Computed values

We ran SOGGA on LiTlCl₂ (space group Cmcm, orthorhombic) (-3% biaxial strain in the (010) plane) and found that its mean clamped-ion dielectric constant is 3.819 and its mean long-wavelength refractive index is 1.954.